{"formula": "Ta2Nb2BeB3", "sg": "Pmm2", "xc": "DFT (r2SCAN)", "density [g/cm³]": 10.46, "energy above competing phases [meV/atom]": -15, "cohesive energy [eV/atom]": 7.13, "states at Fermi level [per eV per atom]": 0.22}
{"formula": "YHf4N5", "sg": "#194", "xc": "DFT (r2SCAN)", "density [g/cm³]": 11.86, "energy above competing phases [meV/atom]": 92, "cohesive energy [eV/atom]": 7.20, "states at Fermi level [per eV per atom]": 0.10}
{"formula": "Ta5B6", "sg": "#65", "xc": "DFT-PBE", "density [g/cm³]": 13.60, "energy above competing phases [meV/atom]": -1, "cohesive energy [eV/atom]": 7.90, "states at Fermi level [per eV per atom]": 0.25}
{"formula": "KNaCdTe2", "sg": "#2", "xc": "DFT-PBE", "density [g/cm³]": 3.88, "cohesive energy [eV/atom]": 2.30}